Calculated properties

- strontium nickel iron nitride Sr₂NiFeN₂ (space group #136): r2SCAN maximum atomic magnetic moment μ_max 2.09 μ_B, net magnetization 0.00 T, absolute value of the spin polarization at E_F 0.0 %, energy of the lowest non-ferromagnetic order relative to the ferromagnetic state -10 meV per magnetic atom
- SrTcAsF (space group #129): r2SCAN (remark: the magnetic order is undecided) maximum atomic magnetic moment μ_max 0.71 μ_B, net magnetization 0.12 T, absolute value of the spin polarization at E_F 14 %, energy of the lowest non-ferromagnetic order relative to the ferromagnetic state 0.0 meV per magnetic atom
- sodium iron sulfide NaFeS₂ (space group #160): r2SCAN maximum atomic magnetic moment μ_max 3.77 μ_B, net magnetization 0.00 T, energy of the lowest non-ferromagnetic order relative to the ferromagnetic state -97 meV per magnetic atom
- NiSb2O4 (space group P42/mbc): r²SCAN+U+rVV10 maximum atomic magnetic moment μ_max 1.70 μ_B, net magnetization 0.00 T, energy of the lowest non-ferromagnetic order relative to the ferromagnetic state -7 meV per magnetic atom
- cesium magnesium vanadium fluoride Cs₂MgVF₆ (space group #225): r²SCAN+U (remark: the magnetic order is undecided) maximum atomic magnetic moment μ_max 2.35 μ_B, net magnetization 0.23 T, energy of the lowest non-ferromagnetic order relative to the ferromagnetic state 0.0 meV per magnetic atom
- SrMnOF₄ (space group #4): r²SCAN+U (remark: the magnetic order is undecided) maximum atomic magnetic moment μ_max 2.50 μ_B, net magnetization 0.39 T, energy of the lowest non-ferromagnetic order relative to the ferromagnetic state 0.0 meV per magnetic atom
- lithium copper nickel fluoride LiCuNiF₆ (space group #148): r²SCAN+rVV10 maximum atomic magnetic moment μ_max 1.44 μ_B, net magnetization 0.00 T, energy of the lowest non-ferromagnetic order relative to the ferromagnetic state -126.1 meV per magnetic atom
- calcium chromium ruthenium oxide Ca₂CrRuO₆ (space group #14): r2SCAN maximum atomic magnetic moment μ_max 2.07 μ_B, net magnetization 0.00 T, absolute value of the spin polarization at E_F 100 %, energy of the lowest non-ferromagnetic order relative to the ferromagnetic state -84 meV per magnetic atom